{"compound": "SnC (tin carbide)", "space_group": "No. 186", "system": "substitutional vanadium impurity at the Sn site (site 2 of 2), doped with 25% vanadium and biaxially strained by +0.8% in the (0001) plane", "method": "PBEsol0", "computed widest gap in the density of states around E_F [eV]": 0.220, "computed ε(lowest unoccupied) − ε(highest occupied) [eV]": 0.000, "total spin magnetic moment of the cell [Bohr magnetons]": 1, "largest on-site spin moment [Bohr magnetons]": 0.946}
{"compound": "magnesium zinc oxide (Mg3Zn2O5)", "space_group": "No. 166", "method": "PBE0", "computed widest gap in the density of states around E_F [eV]": 5.170, "computed ε(lowest unoccupied) − ε(highest occupied) [eV]": 5.170}
{"compound": "cesium silver bismuth fluoride (Cs2AgBiF6)", "space_group": "No. 225", "system": "neutral Ag-on-Cs antisite defect, supercell of 30 atoms", "method": "PBE0@PBE", "computed widest gap in the density of states around E_F [eV]": 4.828, "computed ε(lowest unoccupied) − ε(highest occupied) [eV]": 4.828}
{"compound": "GeSi3", "space_group": "No. 8", "method": "HSEsol", "computed widest gap in the density of states around E_F [eV]": 0.810, "computed ε(lowest unoccupied) − ε(highest occupied) [eV]": 0.810}
{"compound": "InF3 (indium fluoride)", "space_group": "No. 167", "system": "substitutional Zn impurity at the In site, 1 in every 8 substituted", "method": "PBEsol+D3", "computed widest gap in the density of states around E_F [eV]": 3.665, "computed ε(lowest unoccupied) − ε(highest occupied) [eV]": 0.000, "experimental value": "undoped InF3 (R-3c): band gap 8.2 eV"}
{"compound": "magnesium zinc telluride (MgZnTe2)", "space_group": "No. 160", "system": "substitutional Al impurity at the Zn site, 1 in every 7 substituted", "method": "PBEsol", "remark": "doubtful: the moment doesn't fit the electron count, so bands are partly filled on this k-mesh", "computed widest gap in the density of states around E_F [eV]": 1.114, "computed ε(lowest unoccupied) − ε(highest occupied) [eV]": 0.000}
{"compound": "BaSrTi2O6 (BST50)", "space_group": "No. 107", "method": "PBE0", "computed widest gap in the density of states around E_F [eV]": 4.059, "computed ε(lowest unoccupied) − ε(highest occupied) [eV]": 4.059, "experimental value": "Ba0.5Sr0.5TiO3 (alloy, Pm-3m): optical gap 3.05 eV (film, spin-coated at 5500 rpm on Si, annealed at 850 C, Tauc plot from reflectance)"}
{"compound": "KCrO2 (potassium chromite)", "space_group": "No. 12", "method": "mBJ", "computed widest gap in the density of states around E_F [eV]": 3.492, "computed ε(lowest unoccupied) − ε(highest occupied) [eV]": 3.492}